DFT results

| Formula | Symmetry | System | Theory | Remark | Result |
|---|---|---|---|---|---|
| Fe5Co3B4 | Cm | - | PBEsol+DMFT | - | maximum dynamically screened moment of a d shell in the paramagnetic state 1.485 Bohr magnetons; max. instantaneous d moment 2.178 Bohr magnetons |
| Ti2AgAl3 | R-3m | Si dopant on an Al site (Si_Al), 1 in 12 | PBEsol+DMFT | - | maximum dynamically screened moment of a d shell in the paramagnetic state 0.410 Bohr magnetons; max. instantaneous d moment 1.700 Bohr magnetons |
| double perovskite LiLa2RuO6 | - | neutral La-site vacancy (V_La), 40-atom cell | PBEsol+DMFT | not the ground state | maximum dynamically screened moment of a d shell in the paramagnetic state 2.074 Bohr magnetons; max. instantaneous d moment 2.472 Bohr magnetons |
| VS | P-6m2 | neutral B in an interstitial position (B_i), 36-atom cell | PBEsol+DMFT | - | maximum dynamically screened moment of a d shell in the paramagnetic state 0.324 Bohr magnetons; max. instantaneous d moment 1.917 Bohr magnetons |
| Ni2Ge3O8(100) surface | C2/m | 4.7 Å film | PBEsol+DMFT | - | maximum dynamically screened moment of a d shell in the paramagnetic state 1.891 Bohr magnetons; max. instantaneous d moment 1.925 Bohr magnetons |
| Ba3FeBi2O9 | P-3m1 | - | PBEsol+DMFT | - | maximum dynamically screened moment of a d shell in the paramagnetic state 4.451 Bohr magnetons; max. instantaneous d moment 4.516 Bohr magnetons |
| 24R-SiC | R3m | Pd substituting for Si (site 6 of 8), 3.12% Pd | PBEsol+DMFT | - | maximum dynamically screened moment of a d shell in the paramagnetic state 0.112 Bohr magnetons; max. instantaneous d moment 0.977 Bohr magnetons |
| ZrTaNi2Ge4 | P4mm | - | PBEsol+DMFT | - | maximum dynamically screened moment of a d shell in the paramagnetic state 0.146 Bohr magnetons; max. instantaneous d moment 1.001 Bohr magnetons; quasiparticle mass enhancement 1.238 |
| TiTaCr4 | F-43m | Sc substituting for Ti, 1 in 4 | PBEsol+DMFT | - | maximum dynamically screened moment of a d shell in the paramagnetic state 0.156 Bohr magnetons; max. instantaneous d moment 1.984 Bohr magnetons |
| TiFeAs | P-62m | - | PBEsol+DMFT | - | maximum dynamically screened moment of a d shell in the paramagnetic state 0.561 Bohr magnetons; max. instantaneous d moment 1.813 Bohr magnetons; quasiparticle mass enhancement 1.566 |
| Zr4TiCrN6 | P3m1 | - | PBEsol+DMFT | - | maximum dynamically screened moment of a d shell in the paramagnetic state 1.997 Bohr magnetons; max. instantaneous d moment 2.493 Bohr magnetons |
| Li6CuB4O10 | P1 | - | PBEsol+DMFT | - | maximum dynamically screened moment of a d shell in the paramagnetic state 0.841 Bohr magnetons; max. instantaneous d moment 0.931 Bohr magnetons |